DFT results

1. Hf3S4Se2 (#164), P-3m1 ordering, 33% unlike pairs: vdW-DF-cx (remark: doubtful: it includes the strain energy of another functional's geometry) energy relative to the P-3m1 ordering with 17% unlike pairs -3.249 meV/atom
2. GaAlO3 (#146), +2.25% (0001) biaxial strain, out-of-plane dimension fixed: DFT-PBE energy difference ΔE with respect to the unstrained lattice 14.80 meV/atom, half-trace of the in-plane stress tensor (compression negative) 10.64 GPa
3. Ta2CSi (#166): vdW-DF-cx (remark: doubtful: it includes the strain energy of another functional's geometry) ΔE_f -0.4 eV/atom
4. Pb6S3SeTe2 (#12), (100) biaxial strain, ε = -1%: DFT-PBE electron band mass 0.14 m₀
5. copper chromium disulfide (#166), uniaxially strained by -3% along [0001], zero transverse strain: DFT-PBEsol average nearest-neighbor distance 2.140 Å, shortest bond length from S to its first coordination sphere 2.074 Å, longest S–neighbour distance in the first coordination sphere 2.336 Å
6. AgAu3O2 (#166), +1.5% (0001) biaxial strain, out-of-plane dimension fixed: DFT-PBEsol calculated VBM–CBM gap 0.8 eV
7. Al2Sc5N7 (#119): PW91 electron band mass 1.04 m₀
8. thallium gallium disulfide, 2D slab, biaxial strain ε_∥ = -1%: DFT (LDA) (remark: doubtful) CBM depth below vacuum 5.3 eV
9. CuAu-I ordered InGaAs2 (P-4m2), +1.5% biaxial strain in the (001) plane, other dimensions held: PBE+D3(BJ) calculated VBM–CBM gap 0.0 eV [measured: Ga0.5In0.5As (alloy): band gap 0.8 eV (polycrystal, 100 K, direct, n = 5e16 to 2.5e18 cm-3, photoconductivity)]
10. SiGe7 (P-43m): GFN1-xTB (tight binding) modulus of rigidity (Hill average) 34.74 GPa, VRH Young's modulus 89.36 GPa, elastic constant C11 105.3 GPa, elastic constant C12 51.72 GPa, elastic constant C44 41.36 GPa
11. ScInN2 (#123): PBE+D3(BJ)-ATM (remark: doubtful) directional harmonic mean hole mass ⟨1/m_h*⟩⁻¹ 0.529 m₀
12. Ga3Al3P5As (P3m1): RPBE directional harmonic mean hole mass ⟨1/m_h*⟩⁻¹ 0.323 m₀
13. SnGe (#186): rVV10 (remark: doubtful) electronic density of states near the Fermi level (within about 0.2 eV) 0.049 states/eV per atom
14. ScTi2V (#25), keeping the ScHf2V lattice: DFT-r2SCAN (remark: doubtful) electronic density of states near the Fermi level (within about 0.2 eV) 1.027 states/eV per atom, average band velocity magnitude at E_F 2.019 10⁵ m/s, spin polarization around the Fermi energy -9.36 %, maximum site-projected spin moment 2.477 μ_B
15. ZrCrN2 (#123), keeping the ZrTiN2 lattice: DFT-PBEsol magnetic moment per atom 0.7 Bohr magnetons per atom
16. Hg3S2Se (#119): DFT-PBEsol incompressibility 57 GPa
17. TiTaGe2Si2 (#5): SevenNet-0 (machine-learned potential) V/N 15 Å3/atom
18. MgCdZn2Te4 (Pm): PET-OMAD-S (machine-learned potential) V/N 31 Å3/atom
19. SiO2 (C2): DFT-PBE cell length a 7.664 Å, unit-cell edge length b 12.06 Å, c-axis length 4.960 Å, crystallographic density D_x 1.903 g/cm^3, average nearest-neighbor distance 1.628 Å, β (conventional cell) 113.7 ° [measured: SiO2 (amorphous, fused quartz fiber): density 2.2 g/cm³]
20. InGaN2 (P3m1): PBEsol+D3 (remark: without LO-TO splitting) ω_max(Γ) 666 1/cm
21. Zn2HfSnN4 (#7): DFT-PBE (remark: doubtful) directional harmonic mean hole mass ⟨1/m_h*⟩⁻¹ 0.503 m₀
22. Ti2WNbRu4 (#47): DFT-r2SCAN calculated VBM–CBM gap 0.0 eV
23. CoCu (#65): DFT (LDA) electronic density of states near the Fermi level (within about 0.2 eV) 0.989 states/eV per atom, average band velocity magnitude at E_F 3.334 10⁵ m/s, spin polarization around the Fermi energy -67.73 %, maximum site-projected spin moment 1.630 μ_B
24. SnGe5Si2 (#156), P3m1 ordering, 20% unlike pairs: DFT-r2SCAN V/N 23 Å3/atom